ωB97M-V//ωB97X-D3(BJ) run on gaseous Pt(CO)(PF3), name: carbonyl(trifluorophosphine)platinum (remark: not checked against measurements) finished: adiabatic ionization energy = 8.44 eV
r²SCAN+rVV10//rev-vdW-DF2 run on CH3CH2CH2CH2(a) → CH3CH2CH2CH(a) + H(a) on the Al-terminated (110) face of Al3Ti (remark: the same calculation in rev-vdW-DF2 missed its lab check) finished: activation barrier from the adsorbed reactant = 1.01 eV
RPBE//r²SCAN+rVV10 run on InP(100)-(2×2), ending in P dimers with one H each, etch step *In + *PH2 + HF(g) → *In-F + PH3(g) (HF turning PH2 into PH3; once the site has reacted with 1 HF), 1.39 nm² slab cell (remark: not checked against measurements; a spin crossing wasn't calculated) finished: activation barrier (from the adsorbed state) = 0.43 eV, transition-state energy (relative to the separated reactants) = 0.24 eV
r²SCAN+rVV10 run on amorphous Si2N2O (1.7 NH2/nm², 3.4 OH/nm², 3.4 NH/nm²), reaction O-H* + Ge2H6 → O-GeH3* + GeH4, in-plane cell area 1.18 nm² (remark: not checked against measurements; its edge-sharing tetrahedra may be unusually reactive; one patch of a glass that a learned potential made; the slab has a lower form) finished: reaction energy (from the separated reactants to the adsorbed products) = -0.30 eV, reaction energy (from the separated reactants to the separated products) = -0.02 eV, desorption energy of the gaseous product = 0.28 eV
HSE06-D3(BJ)//r²SCAN+rVV10 run on amorphous HfO2 with 6.7 OH/nm², reaction [C4H10O3P]H* + Hf(NMe2)4 → [C4H10O3P]Hf(NMe2)3* + HNMe2 (Hf(NMe2)4 = tetrakis(dimethylamido)hafnium) at a full inhibitor layer of butylphosphonic acid (bound by BuPO3H2 + OH* → PC4H10O3* + H2O; 3.3 per nm²), in-plane cell area 1.19 nm² (remark: not checked against measurements; one patch of a glass that a learned potential made) finished: reaction energy (from the separated reactants to the adsorbed products) = -1.21 eV
r²SCAN ΔSCF on r²SCAN+rVV10 geometries run on amorphous SiO2 with 4.1 OH per nm², Si atom (bonded to 2 F, and to O of the surface) of intact adsorbed SiF2, coverage 0.69 per nm² (remark: not checked against measurements; one small patch, and a learned potential made the glass; the surface is metastable, as it has a lower form; at best metastable, as a reacted form is lower) finished: core-level Si 2p3/2 binding-energy shift (relative to Si bonded to 2 F in gaseous SiF2) = -2.24 eV, initial-state part of the Si 2p3/2 shift (relative to Si bonded to 2 F in gaseous SiF2) = -0.95 eV, final-state (screening) part of the Si 2p3/2 shift (relative to Si bonded to 2 F in gaseous SiF2) = -1.29 eV
one-shot HSE06 on r²SCAN+rVV10 orbitals and geometries run on free-standing Hf0.5Zr0.5O2 slab (parent phase: antipolar orthorhombic Pbca, orientation: (100), cation layers: 6), Miller indices referred to a 10.0 × 5.2 × 5.1 Å cell, alternating Hf and Zr planes, under -1.5% biaxial strain, clean surfaces (remark: this method missed its lab check; the k-mesh can miss a band edge) finished: ionisation energy (from the bulk band edge, face with the higher vacuum level) = 8.79 eV, ionisation energy (from the bulk band edge, face with the lower vacuum level) = 8.47 eV
r²SCAN + spin-orbit coupling + Boltzmann transport with a constant mean free path run on NbRh in P2/m, r²SCAN meta-GGA geometry, axes labelled c, a, b from longest to shortest (remark: not checked against measurements; the lattice has imaginary phonons at 295 K in one or more functionals) finished: transverse orbital magnetoresistance Δρ/ρ (averaged over three axes, with field times mean free path at 100 T nm) = 1.8 %, transverse orbital magnetoresistance Δρ/ρ (averaged over three axes, with field times mean free path at 1000 T nm) = 47 %, longitudinal orbital magnetoresistance Δρ/ρ (averaged over three axes, with field times mean free path at 100 T nm) = 0.63 %, longitudinal orbital magnetoresistance Δρ/ρ (averaged over three axes, with field times mean free path at 1000 T nm) = 15 %